Na<sub>2</sub>PtS<sub>2</sub> [Cmc2<sub>1</sub>, No. 36]; r2SCAN; largest longitudinal e 0.07 C/m²; largest longitudinal d 2.3 pC/N; largest shear d 6.3 pC/N; size of hydrostatic d 1.5 pC/N; largest longitudinal g 20.2 mV m/N; largest thickness coupling k2 0.1 %
magnesium thiogallate [I-4, No. 82]; r2SCAN; largest longitudinal e 0.22 C/m²; largest longitudinal d 3.5 pC/N; largest shear d 9.8 pC/N; size of hydrostatic d 0.0 pC/N; largest longitudinal g 50.0 mV m/N; largest thickness coupling k2 0.8 %